Calculations on a (001) film of Ti5MoMn6 (about 12 Å thick ({110} on the underlying cubic axes)) with SOGGA yield a net magnetic moment μ of 0.32 μB per atom. Calculations on neutral V_Al (6-fold site) in Al3 Cu3 Ir2 [P3m1, no. 156] (calculated in a cell of 32 atoms) with vdW-DF-C09 yield a density of states N(E) averaged over approximately EF ± 0.4 eV of 0.353 states/eV per atom.